Computed values

| Formula | Symmetry | Case | Method | Remark | Result |
|---|---|---|---|---|---|
| monoclinic zirconia | - | Ta interstitial | r²SCAN with HSE06 band edges | a lower state may be missing; spin-orbit coupling matters here, and is left out; less sure for a partly filled d or f shell; an unsure finite-size correction; the host's gap may be too narrow | transition level above valence band (+5/+4) 2.26 eV; transition level below conduction band (+5/+4) 2.94 eV; transition level above valence band (+4/+3) 2.99 eV; transition level below conduction band (+4/+3) 2.21 eV |
| alpha-quartz SiO2 | P3221 | B on Si's site next to a vacancy of O, net spin 1 μB at charge 0 and 0 μB at charge -1 | HISS | the pair isn't bound at some charges; this method missed its lab check | transition level above valence band (0/-1) 6.06 eV; transition level below conduction band (0/-1) 2.91 eV |
| orthorhombic tantalum(V) nitride | - | Fe incorporated on the Ta sublattice, 4c site, 6-fold coordinated by nitrogen, average site–N distance 2.08 Å | r²SCAN with HSE06 band edges | less sure for a partly filled d or f shell; a charge may not be stable; this method missed its lab check | transition level above valence band (-2/-3) 2.05 eV; transition level below conduction band (-2/-3) 0.22 eV |
| substitutional N at the O site in a-InGaZnO with In:Ga:Zn = 2:1:3 | - | oxygen position formerly bound to one zinc (1.89 Å) and two indium atoms (2.05, 2.12 Å) | r2SCAN | a learned potential made the glass; not checked against measurements, and a related check on crystals missed; one site in one model | transition level above valence band (+1/-1) 0.87 eV |
| beta-Si3N4 | P63/m | Ir on Si's site | HSE06 | spin-orbit coupling matters here, and is left out; less sure for a partly filled d or f shell; the host's gap may be too narrow | transition level above valence band (-3/-4) 4.03 eV; transition level below conduction band (-3/-4) 1.73 eV |
| HfZrO4 | Cmmm | interstitial As | r²SCAN with HSE06 band edges | a lower state may be missing; the guest may have taken a host atom's site; the host's gap may be too narrow | transition level above valence band (+3/-1) 3.45 eV; transition level below conduction band (+3/-1) 1.85 eV |
| wurtzite BeO | P63mc | interstitial Mo | r²SCAN with HSE06 band edges | a lower state may be missing; less sure for a partly filled d or f shell; an unsure finite-size correction; the host's gap may be too narrow; the guest may have taken a host atom's site | transition level above valence band (+4/+3) 1.66 eV; transition level below conduction band (+4/+3) 7.90 eV |
| magnesium oxide | - | H interstitial neighboring N incorporated on the O sublattice, ground-state structure at each charge state q | HSE06 | the pair may not be bound; not checked against measurements | transition level above valence band (0/-2) 6.28 eV; pressure coefficient of the transition level's height above the valence band (0/-2) 39 meV/GPa; pressure coefficient of the transition level's depth below the conduction band (0/-2) 26 meV/GPa |
| 2H-molybdenum disulfide | - | C interstitial | r²SCAN+rVV10 with HSE06 band edges | a lower state may be missing | transition level above valence band (0/-1) 0.69 eV; transition level below conduction band (0/-1) 0.79 eV; transition level above valence band (-1/-2) 1.10 eV; transition level below conduction band (-1/-2) 0.37 eV |
| monoclinic hafnium oxide | - | Mo interstitial | G0W0@r²SCAN + r²SCAN relaxation energies | a lower state may be missing; less sure for a partly filled d or f shell; an unsure finite-size correction; the carriers may be the host's own; a charge may not be stable; the host's gap may be too narrow; not converged with the cell's size; not checked against measurements | transition level above valence band (+6/+5) 0.41 eV |
| interstitial oxygen in amorphous indium gallium oxide (In:Ga = 1:2) | - | peroxide site, bond lengths at q = 0: O(1)–Ga 1.83 Å, O(1)–In 2.26 Å, O(2)–In 2.14 and 2.45 Å | HSE06 | a learned potential made the glass; not checked against measurements, and a related check on crystals missed; one site in one model; includes a lasting rearrangement of the glass | transition level above valence band (0/-2) 1.62 eV |
| 4H-silicon carbide | - | F incorporated on the C sublattice, Wyckoff 2b site, 4-fold coordinated by Si, mean neighbour distance 1.88 Å | r²SCAN with HSE06 band edges | an unsure finite-size correction; a charge may not be stable; the host's gap may be too narrow | transition level above valence band (+3/+2) 1.26 eV; transition level below conduction band (+3/+2) 1.87 eV |
| C-type yttrium oxide | - | Zr incorporated on the Y sublattice, at the 8a Wyckoff position with 6 O nearest neighbours, average distance 2.28 Å | DD-RSH-CAM | less sure for a partly filled d or f shell; a lower state may be missing; the carriers may be the host's own; a charge may not be stable; the host's gap may be too wide; this method missed its lab check | transition level above valence band (0/-1) 6.53 eV; transition level below conduction band (0/-1) 0.56 eV |
| substitutional N at the O site in a-InGaZnO with In:Ga:Zn = 2:1:1 | - | O site, original bond lengths 1.98 Å (Zn) and 2.07, 2.15, 2.28 Å (In) | r2SCAN | a learned potential made the glass; not checked against measurements, and a related check on crystals missed; one site in one model | transition level above valence band (+1/-1) 0.77 eV |
| vacancy of Se beside a vacancy of Se across the layer in free-standing monolayer 2H-WSe2 | - | - | r²SCAN+rVV10 with spin–orbit coupling | such values missed their lab check | transition level above valence band (0/-1) 1.21 eV; transition level below conduction band (0/-1) 0.20 eV; transition level relative to the vacuum level (0/-1) -3.88 eV; transition level above valence band (-1/-2) 2.04 eV; transition level below conduction band (-1/-2) -0.63 eV; transition level relative to the vacuum level (-1/-2) -3.05 eV |
| ordered Sc0.125Al0.875N | Cm, #8 | P incorporated on the N sublattice, ordered-alloy cell, site 2a, Al coordination number 4, mean interatomic distance to these Al atoms 1.94 Å | r²SCAN with HSE06 band edges + a polaron self-interaction correction | an unsure finite-size correction; may be too deep; the host's gap may be too narrow | transition level above valence band (+6/+1) 0.65 eV; transition level below conduction band (+6/+1) 4.70 eV |
| cubic boron arsenide | F-43m, #216 | Li interstitial | DD-RSH-CAM + a hydrogenic model with r²SCAN's band mass | a lower state may be missing; this method missed its lab check | transition level above valence band (+1/0) 1.75 eV; transition level below conduction band (+1/0) 0.05 eV |
| zirconium silicate | I4_1/amd, #141 | H incorporated on the O sublattice | DD-RSH-CAM | the carriers may be the host's own; this method missed its lab check | transition level above valence band (+1/0) 6.45 eV; transition level below conduction band (+1/0) 1.53 eV |
| normal spinel magnesium aluminate | - | As incorporated on the Al sublattice | HSE06 | the host's gap may be too narrow | transition level above valence band (+2/0) 3.68 eV; transition level below conduction band (+2/0) 3.51 eV; transition level above valence band (0/-2) 6.03 eV; transition level below conduction band (0/-2) 1.15 eV; transition level above valence band (-2/-4) 6.68 eV; transition level below conduction band (-2/-4) 0.50 eV |
| aluminum nitride | - | W incorporated on the Al sublattice, ground-state structure at each charge state q | DD-r²SCAN | not checked against measurements | transition level above valence band (+2/+1) 2.62 eV; pressure coefficient of the transition level's height above the valence band (+2/+1) 0 meV/GPa; pressure coefficient of the transition level's depth below the conduction band (+2/+1) 44 meV/GPa |
| indium gallium zinc oxide | R3m, #160 | vanadium incorporated on the Ga sublattice | DD-RSH-CAM | less sure for a partly filled d or f shell; the host's gap may be too wide; this method missed its lab check | transition level above valence band (+2/+1) 1.56 eV; transition level below conduction band (+2/+1) 2.91 eV; transition level above valence band (+1/0) 2.82 eV; transition level below conduction band (+1/0) 1.65 eV |
| Si2N2O | Cmc21 | Sb on Si's site, in its lowest form at each charge | r2SCAN | not checked against measurements | transition level above valence band (0/-1) 2.64 eV; pressure coefficient of the transition level's height above the valence band (0/-1) 34 meV/GPa; pressure coefficient of the transition level's depth below the conduction band (0/-1) 33 meV/GPa |
| anatase TiO2 | I41/amd | vanadium (V, which isn't a vacancy) on Ti's site, in its lowest form at each charge | r2SCAN | not checked against measurements | transition level above valence band (0/-1) 2.43 eV; pressure coefficient of the transition level's height above the valence band (0/-1) 7 meV/GPa; pressure coefficient of the transition level's depth below the conduction band (0/-1) -11 meV/GPa |
| α-alumina | - | As incorporated on the O sublattice | G0W0@r²SCAN + r²SCAN relaxation energies | the host's gap may be too narrow; not converged with the cell's size; not checked against measurements | transition level above valence band (+1/0) 4.54 eV; transition level above valence band (0/-1) 5.45 eV |
| wurtzite ZnO | P63mc | Pd on Zn's site | r²SCAN with HSE06 band edges | less sure for a partly filled d or f shell; a charge may not be stable; the host's gap may be too narrow | transition level above valence band (0/-1) 2.46 eV; transition level below conduction band (0/-1) 0.08 eV |
| Ti adsorbed on free-standing single-layer SnO | - | - | HSE06 | the defect holds the carrier little better than the perfect sheet does; the same atoms are lower as another defect; one charge is never the lowest in HSE06 (negative U); such values missed their lab check | transition level above valence band (0/-1) 4.28 eV; transition level below conduction band (0/-1) -0.29 eV; transition level relative to the vacuum level (0/-1) -1.82 eV |
| interstitial Mo solute atom in amorphous Si:H with c_H = 10 at.% | - | averaged over the lowest-energy site in each cell | PBEsol on r²SCAN geometries | not checked against measurements; a learned potential made the glass; this method may prefer other sites | transition level above valence band (+1/0) 0.51 eV |
| indium phosphide | - | Ga incorporated on the P sublattice, spin magnetic moments of 1 and 0 μB in charge states -1 and -2, respectively | HISS | this method missed its lab check | transition level above valence band (-1/-2) 1.27 eV; transition level below conduction band (-1/-2) 0.46 eV |
| ferroelectric lithium niobate | - | Ru incorporated on the Li sublattice | G0W0@r²SCAN + r²SCAN relaxation energies | less sure for a partly filled d or f shell; the host's gap is unsure; not converged with the cell's size; not checked against measurements | transition level above valence band (+2/+1) 3.06 eV |
| monoclinic arsenic triselenide | - | Zn incorporated on the As sublattice, Wyckoff position 4e, coordinated by 3 Se at 2.42 Å on average | DD-RSH-CAM | a charge may not be stable; this method missed its lab check | transition level above valence band (+1/-1) 0.66 eV; transition level below conduction band (+1/-1) 1.53 eV |
| an extra Al atom in amorphous silicon oxycarbide with 9% C and no H | - | mean over cells' lowest sites | PBEsol on r²SCAN geometries | not checked against measurements; the glass is a bond-switching model | transition level above valence band (+3/+1) 1.20 eV; transition level above valence band (+1/0) 2.74 eV |
| CuAu-ordered Ga0.5Al0.5As | - | Bi incorporated on the Al sublattice, alloy with an ordered atomic arrangement | HSE06 | spin-orbit coupling matters here, and is left out | transition level above valence band (+2/+1) 0.47 eV; transition level below conduction band (+2/+1) 1.38 eV; transition level above valence band (+1/0) 0.98 eV; transition level below conduction band (+1/0) 0.87 eV |